Simulation summary

1. α-cristobalite SiO2(101) with 4.9 single silanols per nm², band of the Si-O stretch of OH bonded to Ga and Si (mixed with the motion of the slab's own bonds; one mode per cell) at the reacting site after the step O-H* + GaMe3 → O-GaMe2* + CH4, 1.6 nm² cell: rev-vdW-DF2 (remark: not checked against measurements; the product may have lower forms) infrared intensity (per cell, field normal to the surface) 45 km/mol
2. otherwise clean Si(001)-(2×1) surface, band of the bend of SiH bonded to Ge and two Si (mixed with the bend of SiH bonded to three Si; the higher in wavenumber of 2 such; one mode per cell) at the reacting site after the step SiH2* → SiH* + H* (bridging neighbouring atoms of two dimers in one row (Si and Ge)), A$_{cell}$ = 2.4 nm²: rev-vdW-DF2 (remark: not checked against measurements; the product may have lower forms) infrared intensity (per cell, field normal to the surface) 0.1 km/mol